Computed values

GGA-PBEsol predicts that a (010) slab of TiInF5 (space group Imm2, No. 44) (8.9 Å thick film) has a calculated E_g of 1.81 eV.